Simulation summary

* monoclinic HfO2 (P21/c), Ca on Hf's site next to interstitial Cu, charge +2, spin 1/2, about C1 symmetry, nucleus: Hf with 7 O at 2.04 to 2.23 Å, 2.1 Å from the atom with the most spin: PBEsol on HSE06 geometries (remark: the isotropic part lacks core polarization) ¹⁷⁷Hf isotropic hyperfine parameter a<sub>iso</sub> -11.5 MHz, ¹⁷⁷Hf dipolar HFC A<sub>dip</sub> (A∥ = A<sub>iso</sub> + 2A_dip) -0.38 MHz
* bulk solid phase of InF<sub>3</sub> (R-3c), etch reaction InF3(s) + 2 NMe3(g) → InF3(NMe3)2(g): rev-vdW-DF2//r2SCAN+rVV10 (remark: only r2SCAN+rVV10 has a lab check's verdict) overall reaction energy per removed atom 0.11 eV
* α-quartz SiO<sub>2</sub>(10-10) with 7.6 vicinal silanols per 100 Å², etch step (*O)SiF3 + HF(g) → *OH + SiF4(g) (HF breaking the last Si-O back bond, with a neighbouring group of the surface as the proton's relay; once the site has reacted with 2 HF), 1.31 nm² cell: r2SCAN+rVV10 (remark: not checked against measurements) ΔE<sub>ads</sub> prior to reaction (< 0 when bound) -0.66 eV, energy of the separated products relative to the separated reactants for the best site found -0.24 eV
* amorphous In-Ga-Zn oxide (In:Ga:Zn = 2:1:2), In atom (bonded to 6 O; to 5 O without the defect; 3.92 Å from the defect) at an O vacancy (charge 0; the missing O was bonded to 2 In and 1 Zn; nearest metals In at 1.9 Å, Zn at 2.3 Å, Zn at 2.6 Å, In at 2.7 Å and Zn at 3.2 Å): LAK on r2SCAN geometries (remark: such values missed their lab check, which had only other elements; a learned potential made the glass; it may ionize in a larger cell) C_Q (e²qQ/h) of ¹¹⁵In 202 MHz
* bare Si(111)-(2×2) with adatoms and rest atoms, etch step CH3Cl(g) → CH3 (on 1 Si) + Cl (on 1 Si) (CH3Cl breaking its C-Cl bond), 1.54 nm² cell: HSE06-D3(BJ)//r2SCAN+rVV10 (remark: not checked against measurements) barrier height measured from the adsorbed state 0.44 eV, transition-state energy vs. reactants at infinite separation 0.02 eV, reverse activation barrier, E<sub>a</sub>,rev 3.53 eV, max_(i<j) (E<sub>j</sub> − E<sub>i</sub>) along the reaction path 0.44 eV
* a-GaZnO (Ga:Zn = 2:1), O atom (bonded to 2 Ga and 1 Zn; 2.73 Å from the defect) at an O vacancy holding one H (charge +1; as H on metal; the missing O was bonded to 2 Ga and 1 Zn; nearest metals Ga at 2.1 Å, Zn at 2.4 Å, Ga at 2.5 Å, Ga at 2.6 Å and Zn at 3.2 Å): r²SCAN (remark: not checked against measurements; a learned potential made the glass; without the cell's charged background, about 0.2 eV higher per unit of positive charge; with the core hole its sign may differ) initial-state O 1s core-level binding energy shift relative to the O average in the defect-free film 0.01 eV, initial-state contribution to the O 1s binding energy shift, referenced to the same atom with no defect present 0.01 eV
* detachment of the CCHCHCHCH ring from Ru(cyclo[CCHCHCHCH])(C<sub>2</sub>H<sub>5</sub>)(CO)<sub>2</sub>* on Ru(10-11), with the ring and Ru(C<sub>2</sub>H<sub>5</sub>)(CO)<sub>2</sub> both remaining adsorbed: RPBE//rev-vdW-DF2 (remark: this method puts whole depositions too far uphill; a ligand is bound by another atom than usual; an adsorbate's ring lies on the surface, and has nearly left its metal) reaction energy relative to isolated adsorbed species, without coadsorbate interactions 0.00 eV
* the reaction HCOOH* → CHOH* + O* on Ir(211) precovered with 1.6 (EtCp) per nm², 1.82 nm² cell: harmonic transition-state theory on rev-vdW-DF2 (remark: this method missed its lab check on clean surfaces' barriers) log10 k<sub>f</sub>(200 °C) in s⁻¹ 5.7, log10 k<sub>f</sub>(300 °C) in s⁻¹ 6.8, log10 k<sub>f</sub>(400 °C) in s⁻¹ 7.7, log10 of the reverse rate constant in s⁻¹ at 300 °C, per site at unit coverages 0.7
* amorphous phase of Ga<sub>2</sub>O<sub>3</sub>, reaction Ga-O + HF → Ga-F + H-O of one molecule with one Ga-O bond, at one 1.84 Å bond picked as typical, with the attacked Ga bonded to 5 O, and the leaving O to 3 Ga at angles of 99° and 129° to the bond, in the product: r2SCAN+rVV10 (remark: a learned potential made the glass; other bonds change too; the attacked bond doesn't fully break) Ga–O distance for the scissile bond (attacked to departing atom) 2.02 Å, Ga···F separation of the attacked centre and the guest molecule's F 1.95 Å, distance of the transferred hydrogen atom from the molecule's fluorine atom 3.20 Å, O···H distance (leaving atom to transferred atom) 0.98 Å